compound	space group	case	theory	remark	result
N on O's site in a stack of amorphous HfO2 and amorphous SiO2 between TiN(001) electrodes with 1.7 more O per nm²	-	10.5 Å from the electrode's outer plane at interface 1 (with the amorphous HfO2) and 1.7 Å from the boundary between the oxides, in the amorphous HfO2, at a site bonded to 3 Hf, 8.6×10¹³ per cm²	HSE	one site in one model	electron transfer to the electrode from the defect (QTAIM/Bader), number of electrons -0.52; distance from the N atom to its nearest bonded neighbour, Hf 2.05 Å; Bader charge on N -1.76 e
a-SiO2 slab with 4.1 surface OH per nm²	-	reaction CoCp(CO)2 → Co(C5H5)(CO)* + CO (CoCp(CO)2 = dicarbonyl(cyclopentadienyl)cobalt), at a gas pressure of 10 Pa, in a 1.45 nm² simulation cell	transition-state theory on ωB97M-V//r²SCAN+rVV10	r2SCAN+rVV10 missed its lab check on sticking probabilities; one patch of a glass that a learned potential made; the slab has a lower form; with estimated vibrations	log10 of the surface reaction rate constant relative to the adsorbed state, k in s⁻¹, T = 250 °C -4.6
amorphous indium gallium zinc oxide with an atomic ratio of In:Ga:Zn = 1:3:6	-	Ga atom (bonded to 4 O; 3.83 Å from the defect) at interstitial H (charge -1; as a hydroxyl; nearest metals Zn at 2.4 Å, Zn at 2.4 Å, In at 2.6 Å, Zn at 2.7 Å and Zn at 2.7 Å)	r²SCAN	not checked against measurements; a learned potential made the glass; metals trap two of the electrons, and in HSE06 such forms are almost never as stable as charge +1; without the cell's charged background, about 0.2 eV higher per unit of positive charge; with the core hole its sign may differ	Ga 1s XPS binding energy shift (initial-state approximation) referenced to the mean of all Ga sites in the defect-free film -0.09 eV; ΔE_B(Ga 1s, initial state) with respect to the same site in the defect-free cell 0.06 eV
polar orthorhombic Hf0.5Zr0.5O2 (space group 29) with cation-site Mg at 3.12% and compensating O vacancies on 1.56% of the O sublattice	-	(111) film, ε_xx = ε_yy = +1%, single SQS cell (Zr16Hf15MgO63), lowest unconstrained switching pathway found, 32 f.u. switched	HSE06 on r²SCAN+rVV10 geometries	the saddle is unconfirmed	theoretical band gap E_g (at the transition state) 5.74 eV
IrAl	Pm-3m, #221	migration of the N interstitial, N2 pressure of 1 bar, dilute limit assumed, compound phases excluded	r²SCAN+rVV10 + harmonic transition-state theory on rescaled r²SCAN geometries and vibrations	not checked against measurements; the real crystal is probably full of vacancies, unlike this ideal one	log₁₀ of the permeability Φ (atoms m⁻¹ s⁻¹) at 100 °C -33.3; log₁₀ of the permeability Φ (atoms m⁻¹ s⁻¹) at 400 °C -10.2; log₁₀ of the permeability Φ (atoms m⁻¹ s⁻¹) at 800 °C 0.5
alpha-GeTe	R3m	interstitial Cr	HSE	-	distance between Cr and its nearest neighbor Te in the +2 charge state 2.72 Å; distance between Cr and its nearest neighbor Te in the +1 charge state 2.73 Å; distance between Cr and its nearest neighbor Te in the 0 charge state 2.73 Å
indium gallium zinc oxide (InGaZnO4)	P2/m, #10	P atom occupying an O lattice site, Ga and Zn ordered in rows, charge +1, on the O site with 2 Ga at 1.90 Å and 2 Zn at 1.99 to 2.34 Å, atom: Ga with 4 O at 1.87 to 2.31 Å and 1 P at 2.28 Å, 2.3 Å from the defect	HSE06 ΔSCF on r²SCAN geometries	such values missed their lab check, which had only other elements	binding-energy shift of the Ga 2p photoemission peak from its position in the defect-free material -0.08 eV
4H-carborundum	P6_3mc, #186	C self-interstitial paired with the O interstitial, lowest-energy configuration for each charge state	DD-r²SCAN	not checked against measurements	(1+/0) CTL above the VBM 2.15 eV; pressure dependence of the (+1/0) level above E_V, d(E_T − E_V)/dP -3 meV/GPa; linear pressure coefficient of E_CBM − ε(+1/0) 6 meV/GPa